PET-MAD-S 1.6 (machine-learned potential) predicts that Ge4SeTe2S (Cm) has a B0 of 23 GPa. DFT-PBEsol predicts that Cd2Si2SbPAs2 (C2, No. 5) has a B0 of 66 GPa. PET-OMat-S (machine-learned potential) predicts that Al2Co3Ti (Cmmm, No. 65) has a B0 of 174 GPa. PET-OMAD-S (machine-learned potential) gives GaCu12Ge3 (Fmm2, No. 42) a B0 of 126 GPa. DFT-r2SCAN predicts that AgZnAlSe3 (P1) has a B0 of 60 GPa. r2SCAN+D3(BJ) gives Bi2Te2S (C2/m, No. 12) a B0 of 31 GPa. PET-OMat-S (machine-learned potential) predicts that Ca2SiTeSe3 (Amm2, No. 38) has a B0 of 35 GPa. DFT-HSE06 predicts that Au3Rb2CsSbAs (R3m, No. 160) has a B0 of 18 GPa. DFT-r2SCAN gives In2Cu2TeSeS2 (P1, No. 1) a B0 of 61 GPa. MACE-MPA-0 (machine-learned potential) predicts that Sc3LaAs4Te4 (Pm, No. 6) has a B0 of 58 GPa. DFT-PBEsol gives GaZn4Pt5 (P4/mmm, No. 123) a B0 of 203 GPa. DFT-PBEsol gives SnSi5N8 (F-43m) a B0 of 275 GPa.